Relaxed structures from a DFT study of these cases:
- a regular Si-Si bond with added S near the interface of Si4O5N2 on Si(001)
- a regular Si-Si bond near the interface of Si4O5N2 on Si(001)

They can include metastable forms and reference structures, such as a clean host or a free molecule. Learned potentials proposed many of the starting structures, and made any amorphous part.

A periodic cell (H6N22O54SSi154), relaxed in r2SCAN:
237
Lattice="11.5491 0 0 0 11.5491 0 -0.5436 -0.5228 28.8671" pbc="T T T"
O 10.912 7.305 0.142
O 3.261 11.135 0.142
O 0.546 11.152 0.054
Si 10.482 11.336 0.298
Si 4.886 11.451 0.32
Si 4.955 2.261 0.428
Si 9.26 3.828 0.444
Si 2.143 3.496 0.683
Si 4.668 7.452 0.684
O 5.221 5.907 0.892
Si 2.348 7.537 1.041
Si 9.466 7.474 0.986
Si 1.882 11.231 1.017
Si 9.953 1.784 1.462
S 7.918 1.161 1.735
O 5.643 8.299 1.673
Si 9.556 9.641 1.928
Si 1.83 5.503 2.069
Si 1.784 1.742 2.204
Si 9.356 5.508 2.178
Si 5.555 9.88 2.193
Si 5.435 5.232 2.413
Si 1.833 9.392 2.378
Si 5.304 2.848 2.591
Si 11.317 1.837 3.408
Si 11.38 5.575 3.406
Si 7.603 9.794 3.37
Si 7.452 5.726 3.524
Si 11.331 9.473 3.493
Si 7.18 1.939 3.611
Si 3.496 2.002 3.743
Si 3.548 5.702 3.689
Si 3.723 9.684 3.685
Si 7.498 7.761 4.738
Si 11.324 7.53 4.807
Si 11.306 11.455 4.788
Si 7.446 -0.002 4.925
Si 11.336 3.732 4.853
Si 7.544 3.85 4.931
Si 3.662 7.69 4.937
Si 3.645 0.032 5.001
Si 3.525 3.86 5.124
Si 1.649 -0.029 6.219
Si 9.417 -0.027 6.209
Si 1.682 7.638 6.218
Si 5.621 7.629 6.215
Si 9.396 7.621 6.167
Si 5.565 -0.092 6.317
Si 5.578 3.754 6.286
Si 9.453 3.788 6.277
Si 1.599 3.795 6.379
Si 9.41 9.562 7.539
Si 1.671 1.829 7.646
Si 5.583 1.829 7.64
Si 9.436 1.846 7.622
Si 5.598 5.708 7.603
Si 9.414 5.736 7.603
Si 5.553 9.516 7.62
Si 1.661 9.576 7.551
Si 1.665 5.756 7.654
Si 3.584 9.537 8.912
Si 7.501 9.547 8.937
Si 11.319 9.577 8.934
Si 3.632 1.808 8.952
Si 7.503 1.811 8.974
Si 11.334 1.822 9.013
Si 3.643 5.7 8.955
Si 7.501 5.692 8.976
Si 11.31 5.746 9.015
Si 3.621 -0.119 10.308
Si 7.491 -0.11 10.348
Si 3.643 3.732 10.285
Si 7.491 3.737 10.296
Si 11.346 3.761 10.321
Si 3.606 7.648 10.299
Si 7.496 7.64 10.306
Si 11.336 7.689 10.331
Si 11.34 -0.104 10.368
Si 5.564 3.729 11.643
Si 9.405 3.69 11.636
Si 5.545 7.706 11.629
Si 1.738 -0.129 11.721
Si 5.53 -0.121 11.68
Si 9.416 -0.112 11.717
Si 1.738 3.704 11.664
Si 1.708 7.612 11.701
Si 9.418 7.666 11.664
Si 5.505 5.737 12.86
Si 9.448 5.659 12.857
Si 5.534 1.797 13.027
Si 1.723 5.627 12.989
Si 1.721 1.795 13.081
Si 9.412 1.805 13.075
Si 1.78 9.506 13.114
Si 9.41 9.538 13.107
Si 5.584 9.561 13.13
Si 7.482 5.805 14.056
Si -0.248 5.462 14.259
Si 3.67 5.701 14.326
Si 7.449 1.752 14.392
Si -0.182 9.448 14.412
Si -0.212 1.729 14.451
Si 3.652 1.839 14.45
Si 3.689 9.482 14.549
Si 7.521 9.649 14.535
Si 7.297 3.883 15.293
Si -0.151 7.389 15.529
Si 7.495 7.572 15.608
Si -0.212 -0.219 15.82
Si 3.716 -0.08 15.823
Si -0.287 3.63 15.835
Si 3.595 3.828 15.757
Si 3.711 7.493 15.894
Si 7.601 0.003 16.058
Si 9.05 3.868 16.736
Si 5.605 4.45 16.824
Si 9.463 7.099 16.77
Si 1.656 6.885 16.924
Si 1.726 0.184 17.023
H 1.705 1.682 17.049
Si 5.753 6.802 16.963
Si 1.679 4.38 17.059
Si 5.569 -0.046 17.301
N 9.28 5.438 17.389
Si 9.653 -0.043 17.484
O 8.299 2.766 17.772
O 1.329 7.834 18.231
O 5.362 10.098 18.195
N 5.647 1.339 18.412
O 6.039 3.944 18.365
N 9.76 7.63 18.411
O 10.225 1.11 18.535
O 1.962 3.699 18.533
O 6.261 6.958 18.519
O 9.426 10.229 18.465
Si 6.904 2.585 18.606
Si 9.707 5.996 18.926
Si 1.837 -0.072 19.35
O 11.142 5.432 19.429
Si 9.359 8.922 19.42
O 3.398 8.647 19.53
Si 4.416 9.916 19.53
N 3.555 -0.123 19.591
Si 1.791 8.356 19.681
Si 4.539 1.301 19.767
N 1.042 1.468 19.942
Si 7.135 7.013 19.887
Si 10.865 1.306 20.032
Si 1.92 3.018 20.007
N 7.782 8.621 20.023
N 1.175 9.973 20.04
O 7.425 2.257 20.095
N 8.487 5.871 20.094
N 3.485 2.508 20.535
O 1.348 7.08 20.675
O 7.545 -0.362 20.837
Si 0.447 5.67 20.798
O 10.353 9.005 20.751
O 5.384 9.668 20.8
O 10.596 -0.025 20.902
O 10.154 2.483 20.894
H 6.148 6.763 20.937
O 1.332 4.269 20.956
Si 6.984 9.687 21.08
Si 7.05 1.138 21.233
Si -0.118 10.168 21.16
N 5.365 1.137 21.32
Si 9.018 5.576 21.696
H 2.884 0.51 22.038
Si 3.87 1.593 22.032
N 10.747 5.784 22.006
O 8.607 4.1 22.213
Si 9.26 2.628 22.264
O 8.008 1.601 22.453
O 8.122 6.637 22.515
O 7.248 9.182 22.609
O 0.525 10.316 22.644
O 5.649 7.237 23.332
Si 7.215 7.709 23.287
O 3.931 2.025 23.6
O 10.205 2.413 23.552
H 1.224 4.552 23.73
Si 10.958 6.034 23.702
O 10.846 7.616 24.055
Si 1.032 10.818 24.122
O 2.55 -0.16 24.282
N 0.848 5.308 24.286
O 3.234 7.921 24.279
H 7.063 4.271 24.388
O 9.634 5.429 24.446
O 0.112 0.505 24.599
Si 4.711 7.344 24.647
Si 3.601 0.958 24.825
Si 10.537 1.613 24.916
N 7.845 7.638 24.877
N 0.916 9.398 25.062
N 7.121 4.834 25.226
O 9.826 9.844 25.249
O 4.955 0.193 25.266
Si 8.383 5.994 25.314
Si 10.939 8.679 25.276
O 4.608 5.885 25.39
O 9.246 0.848 25.528
Si 2.212 8.382 25.476
N 5.388 8.474 25.745
Si 1.322 5.446 25.94
N 7.308 10.43 25.875
O -0.466 2.695 25.982
Si 7.06 8.722 25.965
O 3.041 1.835 26.061
Si 8.932 10.912 26.096
Si 5.737 5.025 26.221
O 1.784 6.974 26.158
O 2.421 4.351 26.422
Si 5.977 -0.195 26.481
O 2.986 9.235 26.59
O 10.879 7.915 26.697
N 5.062 3.563 26.841
N 8.862 6.158 26.93
Si 3.365 3.155 26.979
N -0.042 5.23 26.969
O 6.61 1.193 27.06
Si 4.476 8.933 27.11
Si -0.507 3.613 27.311
Si 10.45 6.515 27.403
O 6.298 5.907 27.482
O 7.391 8.323 27.511
N 5.12 10.421 27.701
O 9.293 10.833 27.679
Si 6.018 2.494 27.868
Si 7.611 6.755 27.943
O 9.591 3.647 27.989
O 4.361 7.684 28.134
O 0.443 2.918 28.408
H 1.284 7.243 28.546
N 3.057 2.703 28.641
O 7.214 3.257 28.658

A periodic cell (H6N22O54SSi154, charge -1, net moment 1 μB), relaxed in r2SCAN:
237
Lattice="11.5491 0 0 0 11.5491 0 -0.5436 -0.5228 28.8671" pbc="T T T"
O 10.876 7.359 0.089
O 3.155 11.237 0.1
Si 10.338 11.024 0.176
O 0.359 11.484 0.258
Si 4.803 11.478 0.273
Si 4.992 2.265 0.412
S 8.735 0.819 0.575
Si 9.128 3.944 0.629
Si 2.181 3.531 0.699
Si 4.677 7.483 0.688
O 5.255 5.951 0.889
Si 9.449 7.492 0.977
Si 2.355 7.578 1.034
Si 1.812 11.365 1.054
O 5.658 8.353 1.651
Si 9.613 9.575 1.959
Si 9.381 2.162 2.125
Si 1.832 5.547 2.064
Si 9.333 5.633 2.247
Si 5.546 9.938 2.155
Si 1.855 1.831 2.264
Si 1.832 9.459 2.34
Si 5.48 5.254 2.402
Si 5.55 2.851 2.53
Si 7.617 9.878 3.328
Si 11.392 5.613 3.422
Si 11.361 1.885 3.45
Si 11.376 9.492 3.524
Si 7.532 2.152 3.584
Si 7.435 5.828 3.584
Si 3.677 2.053 3.716
Si 3.575 5.723 3.666
Si 3.728 9.737 3.657
Si 11.358 -0.06 4.809
Si 7.556 0.13 4.83
Si 11.354 7.559 4.839
Si 7.512 7.871 4.751
Si 11.349 3.78 4.889
Si 3.687 7.73 4.908
Si 3.705 0.084 4.984
Si 7.517 3.972 5.037
Si 3.575 3.897 5.117
Si 1.711 0.015 6.218
Si 9.461 0.02 6.209
Si 1.724 7.675 6.224
Si 5.635 7.717 6.216
Si 9.415 7.684 6.18
Si 5.655 0.007 6.251
Si 9.465 3.862 6.316
Si 1.64 3.833 6.373
Si 5.575 3.857 6.353
Si 1.711 9.62 7.549
Si 9.445 9.619 7.547
Si 1.703 1.872 7.649
Si 5.609 1.89 7.639
Si 9.458 1.897 7.626
Si 5.612 5.808 7.636
Si 9.444 5.805 7.629
Si 5.604 9.621 7.591
Si 1.709 5.794 7.657
Si 3.636 9.601 8.907
Si 7.532 9.598 8.939
Si 11.361 9.623 8.934
Si 3.66 1.849 8.957
Si 7.526 1.856 8.98
Si 11.358 1.863 9.012
Si 3.667 5.763 8.985
Si 7.525 5.75 8.995
Si 11.348 5.791 9.022
Si 3.643 -0.072 10.322
Si -0.175 3.801 10.326
Si 3.671 3.776 10.292
Si 7.511 3.781 10.302
Si -0.173 7.736 10.336
Si 3.639 7.713 10.313
Si 7.523 7.695 10.319
Si -0.183 -0.061 10.371
Si 7.514 -0.066 10.356
Si 9.428 3.722 11.638
Si 5.575 7.744 11.644
Si 1.757 -0.094 11.73
Si 5.552 -0.089 11.689
Si 9.44 -0.08 11.72
Si 1.763 3.736 11.67
Si 5.587 3.762 11.652
Si 1.739 7.657 11.711
Si 9.45 7.704 11.664
Si 9.472 5.693 12.856
Si 5.529 5.768 12.87
Si 5.552 1.826 13.034
Si 1.748 5.664 12.991
Si 1.741 1.827 13.091
Si 9.431 1.834 13.081
Si 1.797 9.543 13.126
Si 5.604 9.595 13.143
Si 9.434 9.569 13.114
Si 7.507 5.824 14.066
Si -0.226 5.489 14.263
Si 3.689 5.724 14.335
Si 7.466 1.768 14.401
Si -0.164 9.472 14.428
Si -0.196 1.753 14.46
Si 3.671 1.859 14.461
Si 7.542 9.667 14.545
Si 3.704 9.504 14.561
Si 7.307 3.898 15.299
Si -0.14 7.409 15.541
Si 7.506 7.589 15.618
Si -0.209 -0.194 15.834
Si 3.724 -0.061 15.835
Si -0.273 3.653 15.839
Si 3.61 3.847 15.763
Si 3.719 7.513 15.905
Si 7.612 0.014 16.07
Si 9.057 3.874 16.74
Si 5.617 4.46 16.833
Si 9.47 7.11 16.775
Si 1.665 6.891 16.931
Si 1.731 0.193 17.036
Si 5.76 6.809 16.962
H 1.71 1.688 17.092
Si 1.69 4.393 17.061
Si 5.575 -0.046 17.309
N 9.277 5.447 17.39
Si 9.654 -0.034 17.5
O 8.306 2.781 17.793
O 1.327 7.833 18.245
O 5.363 10.099 18.211
N 5.651 1.336 18.429
O 6.042 3.945 18.379
N 9.762 7.628 18.427
O 1.967 3.693 18.535
O 6.258 6.965 18.526
O 9.437 10.231 18.483
O 10.211 1.118 18.565
Si 6.908 2.587 18.618
Si 9.703 5.992 18.926
Si 1.832 -0.081 19.359
O 11.14 5.417 19.419
Si 9.361 8.921 19.431
Si 4.413 9.909 19.541
N 3.552 -0.131 19.605
O 3.393 8.639 19.552
Si 1.784 8.347 19.696
Si 4.538 1.293 19.774
Si 7.134 7.006 19.886
N 1.036 1.461 19.959
Si 1.918 3.007 20.005
N 7.785 8.612 20.035
Si 10.859 1.302 20.057
O 7.426 2.246 20.11
N 8.48 5.853 20.093
N 1.171 9.966 20.061
N 3.48 2.497 20.543
O 1.33 7.065 20.686
Si 0.438 5.645 20.79
O 10.349 8.997 20.77
O 5.38 9.654 20.812
O 7.537 -0.376 20.852
O 10.585 -0.035 20.914
O 10.156 2.466 20.949
H 6.15 6.755 20.939
O 1.333 4.256 20.955
Si 6.98 9.671 21.091
Si 7.039 1.125 21.242
Si -0.125 10.163 21.176
N 5.357 1.128 21.333
Si 8.996 5.539 21.693
H 2.881 0.486 22.044
Si 3.856 1.579 22.037
N 10.728 5.704 21.992
O 8.577 4.073 22.238
Si 9.24 2.602 22.304
O 7.986 1.576 22.474
O 8.108 6.607 22.522
O 7.238 9.155 22.62
O 0.508 10.333 22.662
O 5.62 7.224 23.322
Si 7.194 7.679 23.289
O 3.893 2.018 23.605
O 10.147 2.377 23.62
Si 10.949 5.964 23.679
H 1.188 4.45 23.77
O 10.901 7.565 23.919
Si 1.006 10.81 24.149
O 2.527 -0.179 24.303
N 0.809 5.22 24.305
O 3.184 7.892 24.274
H 7.014 4.254 24.352
O 9.621 5.427 24.462
Si 4.67 7.329 24.63
O 0.109 0.509 24.654
Si 3.589 0.938 24.828
N 7.806 7.595 24.888
Si 10.49 1.571 24.983
O 9.769 9.765 24.96
Si 10.896 8.62 25.142
N 0.872 9.369 25.059
O 4.953 0.155 25.203
N 7.082 4.802 25.198
Si 8.346 5.952 25.317
O 4.569 5.867 25.362
Si 2.158 8.34 25.476
O 9.242 0.732 25.588
N 5.341 8.462 25.725
N 7.299 10.378 25.891
Si 1.266 5.388 25.962
Si 7.01 8.674 25.973
Si 8.966 10.742 25.995
O 3.051 1.796 26.089
O 10.939 2.665 26.074
O 1.718 6.928 26.143
Si 5.698 5.01 26.193
Si 5.967 -0.2 26.44
O 2.392 4.317 26.43
O 10.772 7.822 26.54
O 2.931 9.194 26.59
N 5.041 3.553 26.81
O 6.576 1.222 26.949
N 8.801 6.066 26.947
Si 3.357 3.138 26.991
N -0.093 5.178 27.007
Si 4.436 8.937 27.089
Si 11.004 3.564 27.418
Si 10.393 6.478 27.369
O 9.566 10.308 27.445
O 6.245 5.892 27.454
O 7.339 8.274 27.515
N 5.059 10.442 27.656
Si 6.023 2.497 27.821
Si 7.563 6.709 27.953
O 4.353 7.698 28.125
O 9.654 3.545 28.279
O 0.547 2.879 28.37
H 1.289 7.262 28.535
O 7.181 3.304 28.639
N 3.105 2.737 28.671

A periodic cell (H6N22O54SSi154, charge -1, net moment 1 μB), relaxed in r2SCAN:
237
Lattice="11.5491 0 0 0 11.5491 0 -0.5436 -0.5228 28.8671" pbc="T T T"
O 10.912 7.314 0.144
O 3.261 11.143 0.139
O 0.547 11.16 0.051
Si 10.482 11.342 0.306
Si 4.885 11.46 0.328
Si 4.956 2.271 0.434
Si 9.261 3.834 0.451
Si 2.144 3.504 0.689
Si 4.666 7.462 0.682
O 5.222 5.919 0.885
Si 2.349 7.546 1.044
Si 9.467 7.482 0.995
Si 1.882 11.239 1.018
Si 9.947 1.789 1.47
S 7.913 1.158 1.733
O 5.65 8.316 1.654
Si 9.555 9.65 1.933
Si 1.828 5.512 2.069
Si 1.783 1.749 2.204
Si 9.355 5.513 2.182
Si 5.557 9.888 2.2
Si 5.434 5.241 2.41
Si 1.833 9.401 2.38
Si 5.309 2.863 2.591
Si 11.317 1.841 3.411
Si 11.379 5.582 3.408
Si 7.605 9.797 3.379
Si 7.448 5.731 3.526
Si 11.331 9.481 3.496
Si 7.178 1.942 3.617
Si 3.499 2.008 3.736
Si 3.547 5.711 3.687
Si 3.723 9.691 3.686
Si 7.497 7.767 4.74
Si 11.322 7.536 4.811
Si 11.31 11.46 4.795
Si 7.456 0.005 4.929
Si 11.333 3.737 4.854
Si 7.542 3.854 4.934
Si 3.659 7.696 4.939
Si 3.652 0.042 4.999
Si 3.527 3.866 5.12
Si 1.656 -0.026 6.222
Si 9.422 -0.026 6.215
Si 1.68 7.644 6.221
Si 5.621 7.634 6.215
Si 9.394 7.628 6.171
Si 5.571 -0.087 6.316
Si 5.577 3.759 6.286
Si 9.45 3.794 6.278
Si 1.601 3.799 6.377
Si 9.415 9.566 7.542
Si 1.675 1.835 7.646
Si 5.585 1.834 7.64
Si 9.437 1.851 7.622
Si 5.598 5.712 7.603
Si 9.416 5.741 7.604
Si 5.558 9.521 7.622
Si 1.666 9.58 7.555
Si 1.668 5.76 7.652
Si 3.591 9.539 8.918
Si 7.505 9.551 8.94
Si 11.323 9.579 8.939
Si 3.634 1.812 8.954
Si 7.505 1.815 8.975
Si 11.335 1.826 9.012
Si 3.645 5.704 8.958
Si 7.502 5.697 8.978
Si 11.313 5.747 9.015
Si 3.625 -0.115 10.312
Si 7.495 -0.106 10.35
Si 3.646 3.736 10.287
Si 7.494 3.74 10.297
Si 11.351 3.764 10.324
Si 3.611 7.649 10.305
Si 7.5 7.644 10.308
Si 11.347 7.691 10.333
Si 11.343 -0.099 10.369
Si 5.567 3.732 11.643
Si 9.409 3.691 11.636
Si 5.552 7.708 11.631
Si 1.74 -0.127 11.722
Si 5.534 -0.119 11.682
Si 9.419 -0.111 11.718
Si 1.742 3.706 11.667
Si 1.714 7.612 11.705
Si 9.425 7.667 11.661
Si 5.513 5.737 12.863
Si 9.456 5.661 12.856
Si 5.538 1.8 13.027
Si 1.731 5.629 12.993
Si 1.727 1.797 13.085
Si 9.417 1.806 13.077
Si 1.785 9.508 13.114
Si 9.416 9.538 13.107
Si 5.589 9.564 13.132
Si 7.491 5.805 14.059
Si -0.241 5.464 14.262
Si 3.678 5.702 14.331
Si 7.454 1.753 14.395
Si -0.176 9.447 14.415
Si -0.207 1.732 14.454
Si 3.66 1.841 14.453
Si 7.528 9.648 14.537
Si 3.692 9.484 14.552
Si 7.302 3.884 15.298
Si -0.145 7.39 15.532
Si 7.499 7.571 15.611
Si -0.208 -0.217 15.82
Si 3.722 -0.077 15.825
Si -0.279 3.633 15.838
Si 3.603 3.829 15.761
Si 3.715 7.496 15.896
Si 7.61 0.001 16.058
Si 9.058 3.869 16.738
Si 5.611 4.452 16.828
Si 9.467 7.101 16.768
Si 1.662 6.884 16.924
Si 1.73 0.189 17.023
Si 5.757 6.801 16.963
H 1.704 1.686 17.064
Si 1.686 4.386 17.057
Si 5.577 -0.046 17.3
N 9.283 5.44 17.394
Si 9.658 -0.04 17.482
O 8.309 2.771 17.783
O 1.333 7.834 18.235
O 5.369 10.102 18.204
N 5.655 1.338 18.418
O 6.044 3.946 18.373
N 9.765 7.632 18.416
O 10.229 1.112 18.54
O 1.966 3.706 18.538
O 6.261 6.963 18.524
O 9.436 10.235 18.474
Si 6.91 2.589 18.608
Si 9.71 5.999 18.927
Si 1.841 -0.069 19.347
O 11.143 5.433 19.436
Si 9.365 8.926 19.421
O 3.402 8.65 19.54
Si 4.42 9.92 19.534
N 3.559 -0.12 19.598
Si 1.794 8.358 19.682
Si 4.545 1.303 19.767
N 1.046 1.472 19.948
Si 7.139 7.018 19.886
Si 10.87 1.308 20.033
Si 1.923 3.022 20.008
N 7.788 8.625 20.026
N 1.179 9.976 20.043
O 7.428 2.262 20.101
N 8.491 5.876 20.098
N 3.489 2.511 20.538
O 1.351 7.084 20.681
O 7.549 -0.358 20.842
Si 0.45 5.673 20.801
O 10.357 9.009 20.757
O 5.388 9.671 20.806
O 10.601 -0.019 20.908
O 10.158 2.486 20.896
H 6.157 6.77 20.941
O 1.336 4.273 20.962
Si 6.989 9.691 21.081
Si 7.053 1.142 21.235
Si -0.114 10.173 21.161
N 5.37 1.139 21.323
Si 9.02 5.58 21.697
H 2.89 0.509 22.041
Si 3.873 1.594 22.031
N 10.749 5.788 22.011
O 8.611 4.104 22.216
Si 9.263 2.631 22.264
O 8.011 1.605 22.456
O 8.125 6.638 22.522
O 7.253 9.186 22.611
O 0.529 10.323 22.646
O 5.651 7.244 23.334
Si 7.218 7.713 23.29
O 3.933 2.03 23.599
O 10.207 2.417 23.553
H 1.231 4.568 23.729
Si 10.959 6.04 23.706
O 10.845 7.624 24.056
Si 1.033 10.825 24.125
O 2.55 -0.152 24.286
N 0.85 5.318 24.29
O 3.235 7.927 24.279
H 7.068 4.277 24.391
O 9.636 5.436 24.451
O 0.113 0.512 24.604
Si 4.714 7.353 24.651
Si 3.603 0.966 24.828
Si 10.537 1.62 24.92
N 7.846 7.646 24.88
N 0.916 9.404 25.063
N 7.122 4.843 25.228
O 4.955 0.2 25.268
Si 8.384 6.002 25.319
Si 10.939 8.686 25.279
O 9.827 9.852 25.252
O 4.61 5.893 25.391
O 9.246 0.854 25.528
Si 2.213 8.39 25.478
N 5.388 8.484 25.745
Si 1.324 5.454 25.945
N 7.309 10.438 25.877
O -0.469 2.706 25.982
Si 7.06 8.73 25.968
O 3.042 1.846 26.059
Si 8.933 10.919 26.101
Si 5.739 5.032 26.225
O 1.786 6.983 26.159
O 2.425 4.361 26.422
Si 5.977 -0.188 26.487
O 2.989 9.249 26.585
O 10.881 7.921 26.697
N 5.064 3.57 26.841
N 8.864 6.166 26.933
Si 3.367 3.164 26.985
N -0.041 5.238 26.971
O 6.611 1.202 27.058
Si 4.476 8.943 27.112
Si -0.505 3.621 27.316
Si 10.451 6.523 27.409
O 6.301 5.918 27.48
O 7.393 8.33 27.512
N 5.121 10.428 27.704
O 9.295 10.841 27.681
Si 6.019 2.5 27.874
O 9.595 3.655 27.995
Si 7.614 6.764 27.951
O 4.353 7.686 28.124
O 0.454 2.924 28.4
H 1.284 7.258 28.55
N 3.059 2.713 28.642
O 7.219 3.267 28.651

A periodic cell (H6N22O54SSi154, charge -1, net moment 1 μB), relaxed in r2SCAN:
237
Lattice="11.5491 0 0 0 11.5491 0 -0.5436 -0.5228 28.8671" pbc="T T T"
O 0.636 11.094 0.032
O 10.943 7.339 0.138
O 3.383 11.233 0.308
Si 10.584 11.352 0.312
Si 9.394 3.896 0.45
O 5.139 6.022 0.581
Si 4.583 7.541 0.65
Si 2.144 3.567 0.662
Si 5.011 11.249 0.66
Si 5.128 3.249 0.837
Si 9.506 7.489 1.001
Si 2.285 7.578 1.023
Si 1.923 11.254 1.061
Si 10.055 1.813 1.445
S 8.014 1.178 1.593
O 5.586 8.068 1.821
Si 9.602 9.643 1.934
Si 5.456 5.216 2.019
Si 1.785 5.521 2.035
Si 5.188 1.466 2.24
Si 1.735 1.764 2.166
Si 9.396 5.516 2.187
Si 5.592 9.651 2.301
Si 1.844 9.397 2.409
Si 11.314 1.803 3.423
Si 7.389 5.595 3.375
Si 11.389 5.55 3.425
Si 7.66 9.643 3.397
Si 7.144 1.677 3.495
Si 3.641 5.547 3.508
Si 11.346 9.434 3.514
Si 3.452 1.703 3.695
Si 3.721 9.548 3.745
Si 7.497 7.591 4.7
Si 7.436 3.681 4.762
Si 11.332 3.681 4.84
Si 11.335 7.479 4.821
Si 11.315 11.403 4.807
Si 3.62 3.681 4.93
Si 3.685 7.496 4.885
Si 7.489 11.402 4.919
Si 3.575 11.406 5.085
Si 9.388 7.509 6.147
Si 5.574 3.655 6.23
Si 9.374 3.675 6.162
Si 1.713 7.517 6.196
Si 5.627 7.527 6.189
Si 9.429 11.42 6.221
Si 1.68 3.675 6.256
Si 1.609 11.393 6.29
Si 5.573 11.371 6.292
Si 9.388 5.605 7.546
Si 9.405 9.451 7.526
Si 5.584 1.747 7.611
Si 1.685 1.761 7.621
Si 9.419 1.777 7.583
Si 1.695 5.616 7.593
Si 5.6 5.605 7.567
Si 1.66 9.437 7.567
Si 5.558 9.427 7.595
Si 3.638 1.737 8.937
Si 3.651 5.616 8.931
Si 11.313 5.616 8.944
Si 3.595 9.457 8.908
Si 7.498 9.467 8.927
Si 11.31 9.458 8.93
Si 7.5 1.742 8.955
Si 11.328 1.763 8.971
Si 7.496 5.607 8.953
Si 7.487 -0.179 10.331
Si 11.336 -0.177 10.326
Si 3.647 3.661 10.276
Si 7.488 3.664 10.287
Si 11.344 3.679 10.309
Si 3.612 7.564 10.287
Si 7.494 7.558 10.292
Si 11.332 7.565 10.298
Si 3.623 11.361 10.298
Si 9.403 3.628 11.628
Si 5.564 3.671 11.637
Si 5.548 7.64 11.621
Si 9.421 7.588 11.646
Si 1.727 -0.185 11.698
Si 5.53 -0.175 11.672
Si 9.419 -0.17 11.694
Si 1.737 3.644 11.652
Si 1.704 7.538 11.678
Si 9.447 5.596 12.856
Si 5.508 5.678 12.861
Si 5.532 1.745 13.024
Si 1.721 5.569 12.983
Si 1.717 1.74 13.072
Si 9.411 1.745 13.068
Si 1.772 9.448 13.089
Si 5.583 9.508 13.12
Si 9.412 9.48 13.086
Si 7.484 5.76 14.06
Si -0.248 5.422 14.265
Si 3.666 5.661 14.323
Si 7.448 1.715 14.393
Si 3.648 1.802 14.447
Si -0.183 9.406 14.405
Si -0.214 1.697 14.453
Si 3.681 9.447 14.538
Si 7.523 9.612 14.529
Si 7.298 3.846 15.304
Si -0.153 7.353 15.534
Si 7.497 7.537 15.604
Si -0.209 -0.252 15.815
Si 3.715 -0.111 15.826
Si -0.29 3.601 15.85
Si 3.587 3.795 15.758
Si 3.706 7.463 15.884
Si 7.599 -0.027 16.063
Si 9.044 3.851 16.757
Si 5.595 4.436 16.816
Si 9.46 7.08 16.779
Si 1.657 6.868 16.93
Si 1.725 0.169 17.027
H 1.697 1.667 17.049
Si 5.751 6.785 16.962
Si 1.678 4.366 17.067
Si 5.564 -0.052 17.317
N 9.261 5.423 17.42
Si 9.661 -0.049 17.477
O 8.287 2.756 17.801
O 1.346 7.84 18.232
O 5.347 10.102 18.225
N 5.637 1.331 18.444
O 6.016 3.945 18.367
N 9.756 7.628 18.423
O 10.229 1.109 18.532
O 6.254 6.966 18.525
O 9.455 10.232 18.477
Si 6.882 2.594 18.619
O 1.966 3.706 18.557
Si 9.684 5.999 18.949
Si 1.829 -0.06 19.358
Si 9.371 8.93 19.429
O 11.117 5.43 19.456
N 3.543 -0.113 19.632
O 3.396 8.658 19.574
Si 4.41 9.93 19.563
Si 1.785 8.368 19.686
Si 4.527 1.309 19.803
Si 7.119 7.052 19.893
Si 10.854 1.32 20.031
N 1.032 1.482 19.957
Si 1.912 3.031 20.031
N 7.782 8.656 20.021
N 1.164 9.984 20.047
O 7.383 2.319 20.126
N 8.469 5.916 20.13
N 3.476 2.523 20.575
O 1.339 7.093 20.68
O 7.542 -0.307 20.808
Si 0.431 5.69 20.811
O 10.354 9.026 20.774
O 5.394 9.695 20.826
O 10.588 -0.003 20.917
O 10.126 2.508 20.872
O 1.315 4.288 20.978
H 6.136 6.825 20.953
Si 7 9.739 21.071
Si 7.035 1.178 21.245
Si -0.116 10.196 21.178
N 5.355 1.148 21.359
Si 9.002 5.642 21.733
N 10.738 5.853 22.023
H 2.876 0.548 22.104
Si 3.871 1.622 22.083
Si 9.244 2.675 22.247
O 8.603 4.155 22.23
O 7.998 1.643 22.46
O 8.102 6.699 22.567
O 7.311 9.277 22.607
O 0.555 10.384 22.655
Si 7.234 7.825 23.323
O 5.651 7.425 23.382
O 10.198 2.468 23.523
O 3.962 2.064 23.652
H 1.297 4.76 23.707
Si 10.972 6.163 23.704
O 10.832 7.753 24.027
Si 1.04 10.91 24.138
N 0.889 5.486 24.281
O 3.256 8.115 24.334
O 2.549 -0.059 24.363
H 7.081 4.39 24.373
O 9.66 5.554 24.465
O 0.099 0.588 24.586
Si 4.727 7.529 24.708
Si 3.607 1.053 24.921
Si 10.536 1.704 24.901
N 7.846 7.772 24.92
N 0.904 9.508 25.1
N 7.123 4.971 25.199
Si 8.395 6.113 25.323
Si 10.927 8.781 25.281
O 9.806 9.944 25.266
O 4.939 0.28 25.421
O 4.62 6.05 25.409
Si 2.226 8.542 25.536
O 9.258 0.959 25.568
N 5.395 8.648 25.831
O -0.453 2.826 25.908
Si 1.383 5.591 25.935
Si 7.076 8.859 26.035
N 7.308 10.581 25.997
O 3.052 1.967 26.135
Si 8.951 11.023 26.143
Si 5.75 5.163 26.209
O 1.845 7.114 26.204
O 2.483 4.484 26.373
O 2.986 9.428 26.64
Si 5.97 -0.058 26.652
O 10.883 7.977 26.679
N 5.102 3.697 26.841
N 8.886 6.224 26.936
Si 3.404 3.309 27.02
N 0.03 5.325 26.956
Si 4.471 9.14 27.186
O 6.524 1.336 27.258
Si -0.392 3.691 27.267
O 6.319 6.061 27.448
Si 10.48 6.572 27.399
O 7.461 8.424 27.557
O 9.379 10.916 27.701
N 5.146 10.569 27.891
Si 6.07 2.735 27.972
Si 7.651 6.842 27.959
O 9.775 3.761 28.052
O 0.608 2.894 28.243
O 4.367 7.917 28.222
H 1.228 7.321 28.536
O 7.402 3.435 28.558
N 3.132 2.998 28.72
